At the DFT (r2SCAN) level, MnFe2AlO4(OH)4 [No. 4] shows a formation energy of -1.7 eV per atom. At the DFT-PBE level, Cs2PtC2 [P-3m1] shows a formation energy of -0.1 eV per atom. At the hybrid DFT (HSE06) level, BaAu2SiS4 [No. 121] shows a formation energy of -0.9 eV per atom. At the r2SCANh level, PbCuO2Br [P21/m] shows a formation energy of -0.8 eV per atom. According to DFT (r2SCAN), CoTi2S4 [No. 227] has a formation energy of -1.3 eV per atom. According to DFT-PBEsol, Ti9V3Ga4 [No. 155] has a formation energy of -0.3 eV per atom. According to DFT (r2SCAN), La2FeSb4 [No. 115] has a formation energy of -0.8 eV per atom. At the r2SCAN+rVV10 level, BiAl2SbO6 [P63] shows a formation energy of -2.4 eV per atom. At the DFT-PBE level, GdPaO4 [No. 166] shows a formation energy of -3.7 eV per atom. At the DFT (r2SCAN) level, K2OsTaO6 [No. 225] shows a formation energy of -2.2 eV per atom. According to DFT (r2SCAN), Li3Sc3Ni2Sn3 [No. 156] has a formation energy of -0.5 eV per atom. According to DFT (r2SCAN), Sr2AcOsO6 [No. 14] has a formation energy of -2.6 eV per atom. At the r2SCAN+rVV10 level, BaSbP [P21/m] shows a formation energy of -0.9 eV per atom. At the DFT (r2SCAN) level, CuMnF5 [No. 15] shows a formation energy of -2.3 eV per atom. According to DFT (r2SCAN), Cs2LiAuF6 [No. 123] has a formation energy of -2.3 eV per atom. According to DFT (r2SCAN), ZnSi2S5 [No. 21] has a formation energy of -0.8 eV per atom. According to hybrid DFT (HSE06), Mg2TaN3 [No. 12] has a formation energy of -1.2 eV per atom. According to r2SCAN+D4, phosphine [No. 62] has a formation energy of 0.0 eV per atom. At the DFT (r2SCAN) level, Y2Bi [No. 139] shows a formation energy of -0.7 eV per atom. According to r2SCAN+rVV10, Ca4InBr2Cl [No. 65] has a formation energy of -1.4 eV per atom. At the DFT (r2SCAN) level, ZrOTe [No. 129] shows a formation energy of -2.4 eV per atom. According to DFT (r2SCAN), Li2HoSb [No. 225] has a formation energy of -0.4 eV per atom. According to r2SCAN+rVV10, Ta2TeSe3 [Pm] has a formation energy of -0.8 eV per atom. At the DFT (r2SCAN) level, Rb2NaPrAs2 [No. 115] shows a formation energy of -0.9 eV per atom.